Calculated properties

* ZrAl₃ (space group Pm3̄m, #221), Zr-on-Al antisite defect: r²SCAN Ω_rel (supercell size: 108 sites) 11.4 Å3, Bader charge of the Zr antisite atom 0.63 e
* a-Al₂O₃ on monolayer MoS₂, Al atom (bonded to 4 O at 1.72 to 1.81 Å; 1.9 Å into the amorphous Al2O3 from the interface) in a stack: PBEsol ΔSCF on HSE06+D3(BJ) geometries (remark: atoms' shifts narrowly missed their lab check; one small model of the interface; the frozen core made Al's shifts 12% off in test molecules) Al 2p chemical shift from the average binding energy in the bulk-like region of the amorphous Al₂O₃ 0.62 eV, Al 2p binding-energy shift in the initial-state approximation, referenced to the mean line inside the amorphous Al₂O₃ layer 0.61 eV, core-hole screening contribution to the Al 2p shift with respect to the average line in the interior of the amorphous Al₂O₃ 0.01 eV
* the gas-phase reaction Al(C2H5)F2 → Al(C2H5)F + F: ωB97M-V//PBE0-D3(BJ) (remark: not checked against measurements) reaction enthalpy ΔrH at T = 298 K 660.1 kJ mol⁻¹
* gas-phase electron-impact dissociative ionization e + IrH(CO)₃ → Ir(CO)₃⁺ + H + 2e: B2GP-PLYP-D3(BJ)//ωB97X-D3(BJ) (remark: not checked against measurements) thermochemical threshold at 0 K 11.05 eV
* amorphous In-Zn-O with In:Zn = 1:1, O atom (neighbours In at 2.01 Å (which has 5 O), In at 2.12 Å (5 O), In at 2.12 Å (6 O)), pristine structure from quench run 4, 1 eV line broadening, absolute energy scale set by the measured peak of ZnO: LAK with a full core hole on r2SCAN geometries (remark: such values missed their lab check; a learned potential made the glass) O K-edge onset energy (σ = 0.25 Mb) 531.35 eV, O K-edge XAS centroid (528–548 eV) 538.15 eV, E_peak (O K-edge XAS, peak 1 of 3) 533.0 eV, photon energy of O K-edge absorption peak 2 of 3 537.7 eV, O K-edge XAS peak energy E_peak (3rd of 3) 542.2 eV
* amorphous Ga-Zn-O with Ga:Zn = 1:5, Zn atom (bonded to 5 O; to 4 O without the defect; 3.98 Å from the defect) at an O vacancy holding one H (charge +1; as H on metal; the missing O was bonded to 2 Ga and 1 Zn; nearest metals Ga at 1.7 Å, Zn at 1.8 Å, Ga at 3.0 Å, Zn at 3.5 Å and Zn at 3.5 Å): r²SCAN (remark: such values missed their lab check; a learned potential made the glass; includes a lasting rearrangement of the glass) ⁶⁷Zn NMR quadrupolar coupling parameter C_Q -11.5 MHz, quadrupolar asymmetry parameter ηQ 0.47
* polar orthorhombic HfO₂ (space group Pca2₁, #29), H–H complex (Hᵢ–Hᵢ), charge +1, spin 1/2, about C1 symmetry, nucleus: O with 4 Hf at 2.12 to 2.21 Å, 2.55 Å from the atom with the most spin: HSE06 (remark: this charge is never the stable one; the electron may be partly the host's own) p-projected spin magnetization within the atom's PAW sphere 0.015 electrons
* reaction Rh(cod)(Cp)* + O* → Rh(cyclo[CCHCHCHCH])(cod)* + OH* on Rh(111), cod: 1,5-cyclooctadiene: harmonic transition-state theory on rev-vdW-DF2 (remark: this method missed its lab check on barriers) log10 of the site-normalized forward rate constant in s⁻¹ at unit coverages, 200 °C 2.0, log10 of the site-normalized forward rate constant in s⁻¹ at unit coverages, 300 °C 4.0, log10 of the site-normalized forward rate constant in s⁻¹ at unit coverages, 400 °C 5.4, log10 kb (s⁻¹ per site, unit coverages) at 300 °C -10.6
* a-InGaZnO₄ (6.9 OH/nm²), C atom (bonded to 3 H and N; one of 6 alike) of intact adsorbed HfCp(NMe2)3, surface coverage 0.86 nm⁻²: PBEsol ΔSCF on r2SCAN+rVV10 geometries (remark: its lab check passed, but had no case like this; one small patch, and a learned potential made the glass; the surface is metastable, as it has a lower form) binding energy Eb of the carbon 1s level with respect to the vacuum level of the surface without adsorbates (calibrated to one measured line) 290.29 eV
* polar orthorhombic (Pca21) HfO2 with La on 6.25% of the cation sites and compensating vacancies on 1.56% of the O sites, stress-free, one quasi-random Hf30La2O63 cell: LDA (remark: not checked against measurements) lattice parameter a 5.211 Å, cell length b 5.003 Å, lattice parameter c 5.043 Å
* adsorbate-free Mo(110), reaction C5H5* → C5H4* + H* (ligand's decomposition on a metal; following CpH → C5H5* + H), 1.12 nm² supercell: RPBE//r2SCAN+rVV10 activation energy barrier (Ea) 0.87 eV, backward reaction barrier 0.84 eV
* gas-phase dissociative ionization e⁻ + AlF3(SMe2) → AlF2(SMe2)⁺ + F + 2 e⁻: CCSD(T)//ωB97X-D3(BJ) (remark: not checked against measurements) thermochemical threshold at 0 K 13.19 eV